Simulation summary

OH-terminated α-cristobalite SiO<sub>2</sub>(101), 4.9 single SiOH/nm², reaction O-Hf(NEtMe)2(OH)* + H2O → O-Hf(NEtMe)(OH)2* + HNEtMe (co-reactant's ligand exchange; following O-H* + Hf(NEtMe)4 → O-Hf(NEtMe)3* + HNEtMe and then O-Hf(NEtMe)3* + H2O → O-Hf(NEtMe)2(OH)* + HNEtMe; the grafted Hf is bonded to one O and one OH of the surface), surface supercell of 1.63 nm²
functional: ωB97M-V//r2SCAN+rVV10
remark: not checked against measurements
adsorption energy before reaction (negative if bound): -0.76 eV
overall reaction energy, from separated reactants to separated products: -0.33 eV
energy of the separated products relative to the separated reactants, at the best site found: -0.57 eV
ΔE<sub>rxn</sub> from the separated reactants to the adsorbed products, prior to desorption: -1.21 eV
desorption energy of the gaseous product: 0.88 eV